Calculated properties

MACE-MPA-0 (machine-learned potential) predicts that RuRhAl2 (space group #123) has a shear modulus (Hill average) of 134.1 GPa, a Young's modulus (Hill average) of 329.9 GPa, an elastic constant C11 of 380.5 GPa, an elastic constant C12 of 124.6 GPa, an elastic constant C13 of 113.1 GPa and an elastic constant C33 of 372.7 GPa.